Crystal & Case & Method & Remark & ¹⁷⁷Hf Fermi contact hyperfine interaction [MHz] & ¹⁷⁷Hf anisotropic hyperfine parameter b (A∥ = a + 2b) [MHz] \\
\hline
baddeleyite-type HfO$_2$ & Si$_{Hf}$–O$_{i}$ pair, charge +1, spin 1/2, about C1 symmetry, nucleus: Hf with 7 O at 2.05 to 2.21 Å, 2.98 Å from the atom with the most spin & DD-PBE0 on HSE06 geometries & the isotropic part lacks core polarization & 7.55 & 1.71 \\